First-principles data

[RPBE] a regular Al-O bond near the interface of amorphous Al2O3 on amorphous In3GaZn2O8, 0.0 Å into the amorphous Al2O3 from interface 1, total charge 0, reaction: among the atoms of Al-O + H2, a step that breaks In-O, In-O, Zn-O, O-Al, O-Al, Al-O and H-H and forms Ga-H, Ga-O, In-H, Zn-O, Zn-O, O-Al, O-H and Al-O (remark: one path at one site in one model; may include a change elsewhere in the stack; not checked against measurements): energy of the initial state relative to the neutral site alone and H2 in the gas = 1.13 eV, energy of the final state relative to the neutral site alone and H2 in the gas = 1.30 eV
[r2SCAN] regular network Zn-O bond near the interface of a-InGaZnO4 with an a-SiO2 overlayer, 0.6 Å into the amorphous SiO2 from interface 1, total charge 0, reaction: Zn-O + H2 → Zn-H + H-O (remark: one path at one site in one model; not checked against measurements): energy of the initial state relative to the neutral site alone and H2 in the gas = -0.04 eV, energy of the transition state relative to the neutral site alone and H2 in the gas = 2.39 eV, energy of the final state relative to the neutral site alone and H2 in the gas = 2.08 eV
[r2SCAN+rVV10] an O vacancy near the interface of amorphous HfO2 on amorphous In3GaZn2O8, 2.8 Å into the amorphous In3GaZn2O8 from interface 2, total charge 0, reaction: the O vacancy + H2 → 2 H on its cations (remark: one path at one site in one model; not checked against measurements): energy of the initial state relative to the neutral site alone and H2 in the gas = 0.55 eV, energy of the transition state relative to the neutral site alone and H2 in the gas = 1.20 eV, energy of the final state relative to the neutral site alone and H2 in the gas = 0.04 eV
[HISS] an O vacancy near the interface of amorphous HfO2 on amorphous InGaZnO4, 2.0 Å into the amorphous InGaZnO4 from interface 2, total charge 0, reaction: the O vacancy + H2 → 2 H on its cations (remark: one path at one site in one model; not checked against measurements): energy of the initial state relative to the neutral site alone and H2 in the gas = 0.64 eV, energy of the transition state relative to the neutral site alone and H2 in the gas = 1.63 eV, energy of the final state relative to the neutral site alone and H2 in the gas = 0.34 eV